DFT results

La2OsSe (R-3m) by r2SCAN => shear elastic modulus 34 GPa, tensile modulus 88 GPa
Y4Sb3O (P4/nmm, No. 129) by r2SCAN => shear elastic modulus 40 GPa, tensile modulus 101 GPa
LaCo2Al3 (P6/mmm, No. 191) by r2SCAN => shear elastic modulus 66 GPa, tensile modulus 162 GPa
Mn2RhAg (P4/mmm) by r2SCAN => shear elastic modulus 67 GPa, tensile modulus 169 GPa
Zr2FeAl3 (R-3m, No. 166) by r2SCAN => shear elastic modulus 86 GPa, tensile modulus 209 GPa
inverse spinel nickel gallate (Imma, No. 74) by r2SCAN+U => shear elastic modulus 94 GPa, tensile modulus 245 GPa
Mg4W3O14 (P-1) by r2SCAN+U => shear elastic modulus 62 GPa, tensile modulus 159 GPa
cadmium hydroxybromide (Cd(OH)Br) (P-3m1, No. 164) by r2SCAN => shear elastic modulus 11 GPa, tensile modulus 28 GPa
Ba8O(O2)7 (P4/nmm, No. 129) by r2SCAN => shear elastic modulus 39 GPa, tensile modulus 99 GPa
Pt2Sn2GeTe2 (F-43m, No. 216) by r2SCAN+rVV10 => shear elastic modulus 9 GPa, tensile modulus 25 GPa
InSnF5 (P2/c, No. 13) by r2SCAN => shear elastic modulus 19 GPa, tensile modulus 46 GPa
TiV9O25 (P21/m, No. 11) by r2SCAN+U => shear elastic modulus 38 GPa, tensile modulus 98 GPa